Computed values

[DFT-r2SCAN] Hf₂VCo₃ (R3̄m): B0 = 200 GPa
[DFT-r2SCAN] ScNiPt₄Ga₂ (P4/mmm): μ_0M_s = 0.037 T, spin polarization at the Fermi level = 11 %